Simulation summary

compound, space group, functional, remark, "E_mix (ref. GeSiO4 and ZrSiO4, both P2) [meV per atom]"
Zr2GeSi3O12, P2, MACE-MPA-0+D3(BJ) (machine-learned potential), doubtful: the cell and its end members may not have kept one structure, -39.34